First-principles data

hexagonal MoIr (P-6m2), neutral N interstitial (N_i), 36-atom cell, Mo-rich; PBEsol; E_f: 1.36 eV
tetragonal Hf3ZrO8 (I-42m), neutral Zr on the Hf site (Zr_Hf) (site 2 of 2), 48-atom cell, from the pure elements; PBE; E_f: 0.07 eV
WMo3N4 (P-6m2), neutral N interstitial, 32-atom cell, from the pure elements; LDA; E_f: 2.67 eV
CdZn5O6 (P3m1), neutral Li interstitial, 36-atom cell, from the pure elements; optB88-vdW (remark: doubtful: it includes the strain energy of another functional's geometry); E_f: -0.75 eV
orthorhombic RuIrO4 (Cmmm), neutral Ru on the Ir site (Ru_Ir), under -1.5% of biaxial strain in the (100) plane ({110} on the underlying tetragonal axes), 24-atom cell, from the pure elements; SCAN (remark: doubtful: it includes the strain energy of another functional's geometry); E_f: -0.94 eV
rhombohedral AlVC2 (R3m), neutral H interstitial (H_i), 28-atom cell, from the pure elements; PBE (remark: doubtful: it includes the strain energy of another functional's geometry); E_f: 0.33 eV
orthorhombic In2GaTe3 (Immm), neutral Te vacancy (V_Te) (site 1 of 2), 30-atom cell, from the pure elements; PBE; E_f: 1.39 eV
monoclinic OsRuAs4 (P2/m), neutral As vacancy (V_As) (next to 1 As, 1 Os and 2 Ru), 24-atom cell, from the pure elements; PBE; E_f: 3.38 eV
tetragonal PtPdSi (I-4m2), neutral Si on the Pd site (Si_Pd), 24-atom cell, from the pure elements; r2SCAN; E_f: 2.14 eV
monoclinic NbAsP (C2/m), neutral Nb on the P site (Nb_P), 36-atom cell, from the pure elements; PET-OMAD-S (machine-learned potential); E_f: 1.82 eV
ScTaB4 (Pmmm), neutral H interstitial, 24-atom cell, from the pure elements; PW91 (remark: doubtful: it includes the strain energy of another functional's geometry); E_f: 1.52 eV
fluorite-type CoSi2 (Fm-3m), neutral interstitial Si (Si_i), 24-atom cell, Co-rich; PBE (remark: doubtful: it includes the strain energy of another functional's geometry); E_f: 3.24 eV
HfSnS4 (P-3m1), neutral Sn-on-Hf antisite, 24-atom cell, from the pure elements; revTPSS (remark: doubtful: it includes the strain energy of another functional's geometry); E_f: 3.89 eV
Sn3GeO8 (P2/m), neutral O vacancy (site 1 of 4), 24-atom cell, from the pure elements; PBE; E_f: 3.85 eV
monoclinic GeSi2N4 (P2_1/m), neutral N vacancy (V_N) (site 3 of 4), 28-atom cell, from the pure elements; PBEsol (remark: doubtful); E_f: 4.66 eV
triclinic Pb2SeTe (P-1), neutral Pb vacancy (V_Pb) (next to 2 Se and 4 Te), 24-atom cell, from the pure elements; PET-OMat-S (machine-learned potential); E_f: 1.71 eV
tetragonal NaAg3Cl2Br2 (P4mm), neutral Cl vacancy (V_Cl) (next to 2 Ag and 4 Na), 32-atom cell, from the pure elements; MACE-MPA-0 (machine-learned potential); E_f: 2.58 eV
CuAu-ordered Ga2AsSb (P-4m2), neutral interstitial Ga (Ga_i), 32-atom cell, from the pure elements; MACE-MPA-0 (machine-learned potential); E_f: 1.46 eV
Cd4HgSe2Te3 (Imm2), neutral Hg-on-Cd antisite (site 2 of 4), 30-atom cell, from the pure elements; r2SCAN; E_f: 0.90 eV
orthorhombic InBF4 (Pnma), neutral F vacancy (V_F) (site 1 of 3), 24-atom cell, from the pure elements; revTPSS (remark: doubtful: it includes the strain energy of another functional's geometry); E_f: 5.78 eV
trigonal InGaP2 (P3m1), neutral In vacancy (V_In), 36-atom cell, from the pure elements; PBEsol+D3 (remark: doubtful: it includes the strain energy of another functional's geometry); E_f: 3.62 eV
trigonal MgZn5O6 (P3m1), neutral O vacancy (V_O) (site 6 of 6), 36-atom cell, from the pure elements; PBE; E_f: 5.28 eV
trigonal PtCuAl3 (P3m1), neutral Pt vacancy (V_Pt), 30-atom cell, from the pure elements; RPBE (remark: doubtful: it includes the strain energy of another functional's geometry); E_f: 2.96 eV
orthorhombic W3MoGeSi7 (Pmm2), neutral Ge on the W site (Ge_W) (next to 1 Ge and 9 Si), 24-atom cell, from the pure elements; PET-OMat-S (machine-learned potential); E_f: 4.80 eV